Calculated properties

rhombohedral V₃Mn₄Si [R3̄m], +2% uniaxial strain along [1-100], other dimensions held
functional: DFT-PBEsol
magnetization M: 0.12 μ_B/atom

L12 PtNi3 [Pm-3m], +1.2% shear strain between [110] and [001]
functional: WC
magnetization M: 0.56 μ_B/atom
measured: unstrained PtNi3 (Cu3Au type, Pm-3m): saturation moment per atom = 0.415 μB (0 K, ordered state)

tetragonal MgZrIrCo [P4/nmm]
functional: DFT-PBEsol
magnetization M: 0.09 μ_B/atom

orthorhombic Hf₄Ru₃Co [Pmmm], +0.5% biaxial strain in the (001) plane
functional: DFT-PBEsol
magnetization M: 0.08 μ_B/atom